Simulation summary

formula; space group; system; method; remark; result
Hg7Se2Te5; Cm, monoclinic; -; PET-OMAD-S (machine-learned potential); -; E_form -0.15 eV atom⁻¹
Ni2BaSi; P63/mmc, hexagonal; (11-20) surface, 10.0 Å thick; HSE12; -; calculated VBM–CBM gap 0.00 eV
GaPtSr; P-6m2, hexagonal; -; DFT (PBEsol); without LO-TO splitting; highest phonon wavenumber at q = 0 (without LO–TO splitting) 208 cm-1
GaZn2La3; Cmmm, orthorhombic; -; HSE06 hybrid DFT; -; calculated VBM–CBM gap 0.00 eV
ordered PbSe0.4Te0.6; I4/mmm, tetragonal; -; DFT-LDA; -; E_form -0.41 eV atom⁻¹
InLaSr2Te4; P2/m, monoclinic; neutral Sr vacancy defect (site 1 of 2), 32 atoms per supercell; r2SCAN meta-GGA; doubtful: the moment doesn't fit the electron count, so bands are partly filled on this k-mesh; calculated electronic gap between occupied and empty levels 0.000 eV
CuAu3Mg2; Cmmm, orthorhombic; -; r2SCAN meta-GGA; -; calculated VBM–CBM gap 0.00 eV
TaHf7; Im-3m, cubic; -; LDA (VWN); -; calculated VBM–CBM gap 0.00 eV
BiY2O2; I4/mmm, tetragonal; Ta incorporated on the Bi sublattice, 1/5 substitution; mTASK; -; average DOS within approximately ±0.4 eV of the Fermi level 0.283 states/eV per atom
MoTa5Hf2C6; P1, triclinic; neutral Hf vacancy defect (site 1 of 2), 28 atoms per supercell; MS-B86bl; -; average DOS within approximately ±0.4 eV of the Fermi level 0.344 states/eV per atom
Ti5Si3; P63/mcm, hexagonal; -; HSE06 hybrid DFT; -; average DOS within approximately ±0.4 eV of the Fermi level 0.415 states/eV per atom
ilmenite-type ZnGeO3; R-3; Ni substituting for Ge, 1 in 8; DFT-LDA; doubtful: it includes the strain energy of another functional's geometry; substitution energy 3.13 eV
Sn3GaPd4Y2; P-4m2, tetragonal; neutral Pd vacancy defect (site 3 of 3), 30 atoms per supercell; DFT (PBEsol); -; average DOS within approximately ±0.4 eV of the Fermi level 0.552 states/eV per atom
GaAgScLa; F-43m, cubic; (110) surface, 7.6 Å thick; r2SCAN+SOC; -; specific surface energy 0.99 J m⁻²
ordered Zr0.5Ti0.5O2; P-421m, tetragonal; (100) surface, 4.7 Å thick; DFT-LDA; doubtful: it includes the strain energy of another functional's geometry; specific surface energy 1.14 J m⁻²
CrB-type ScSi; Cmcm, orthorhombic; (100) surface, 4.0 Å thick; r2SCAN+D3(BJ)-ATM; -; average DOS within approximately ±0.2 eV of the Fermi level 0.622 states/eV per atom
ordered Sc0.5In0.25Al0.25N; Cmmm, orthorhombic; neutral Al on the In site, 48-atom simulation cell, with respect to the elemental phases; SevenNet-0+D3(BJ) (machine-learned potential); -; formation energy E_f -2.06 eV
AlAu2Sr2; Fdd2, orthorhombic; (100) surface, 10.8 Å thick; DFT-LDA; doubtful: it includes the strain energy of another functional's geometry; specific surface energy 1.01 J m⁻²
ZrOTe; P4/nmm, tetragonal; -; HSE06+D3; -; calculated VBM–CBM gap 1.33 eV
PtRhSr6; P-31c, trigonal; Ag incorporated on the Pt sublattice, 1/4 substitution; optB88-vdW; -; substitution energy 1.59 eV
CoAuF6; P-1, triclinic; 2D sheet, 1 ML; HSE12; -; ionization potential (IP) 11.05 eV
VP4; -; film, in (001) orientation,, slab thickness of about 8 Å; BLYP; doubtful: this method may have relaxed the cell to another structure than the given one; average DOS within approximately ±0.2 eV of the Fermi level 0.580 states/eV per atom
Ga2In5As3Sb4; Cm, monoclinic; neutral Ga vacancy defect (next to 3 As and 1 Sb), 42-atom simulation cell, with respect to the elemental phases; DFT-LDA; doubtful: it includes the strain energy of another functional's geometry; formation energy E_f 2.18 eV
Bi2BaLi4; R-3m, rhombohedral; (10-11) surface, 12.4 Å thick; DFT (PBEsol); -; calculated VBM–CBM gap 0.70 eV
TlCsO2; R-3m, rhombohedral; (11-20) surface, 7.1 Å thick; HSE06 hybrid DFT; -; "mean nearest-neighbour distance 2.278 Å; film thickness (nucleus to nucleus) 7.169 Å; separation of the closest pair of atoms 2.033 Å"
Ta3Hf2Sb4; Cm, monoclinic; -; PET-MAD-S 1.6 (machine-learned potential); -; E_form -0.28 eV atom⁻¹
HgPdLa; P31m, trigonal; -; r2SCAN meta-GGA; -; average DOS within approximately ±0.4 eV of the Fermi level 0.670 states/eV per atom
Ga2In2BAs5; R3m, rhombohedral; (11-20) surface, 6.0 Å thick; HSE06 hybrid DFT; -; electron affinity χ 4.27 eV
Be2Hf; P6/mmm; Sc substituting for Hf, 1 in 12; MS-PBEl; -; average DOS within approximately ±0.4 eV of the Fermi level 0.554 states/eV per atom
Ni2PdGe2; P1, triclinic; Au incorporated on the Pd sublattice (12-fold site), 1/6 substitution; DFT (PBEsol); -; average DOS within approximately ±0.4 eV of the Fermi level 0.432 states/eV per atom
MgZnGa4O8; C2/m; neutral Mg-on-Ga antisite (4-fold site), 28-atom cell, from the pure elements; SevenNet-l3i5 (machine-learned potential); -; formation energy E_f 0.05 eV
Nb4O5; P42/nmc; Sb substituting for Nb, 1 in 16; r2SCAN+rVV10; -; substitution energy 4.23 eV